Computed values

Within r²SCAN+rVV10, aniline adsorbed on β-Si3N4(0001) with 6.0 OH and 6.0 NH per nm² (molecularly adsorbed at 0.67 per nm²) (remark: the surface is metastable, as it has a lower form) is found to have a shortest N-H···O hydrogen bond length, from adsorbate H to acceptor O of 2.04 Å and a largest change in C–N bond distance upon adsorption of -0.017 Å. Within r²SCAN + T-matrix and Boltzmann transport, a substitutional Sr impurity at the In site in bixbyite indium oxide (In(S6) site, q = -1, without phonon-carrier scattering, n_def = 1e20 cm⁻³) (remark: this method missed its lab check on dopants that give free carriers; the defect's scattering is probably a little low) is found to have a lattice thermal conductivity κL at 200 K of 20.0 W m-1 K-1, a lattice thermal conductivity κL at 400 K of 8.96 W m-1 K-1 and a lattice thermal conductivity κL at 600 K of 6.03 W m-1 K-1.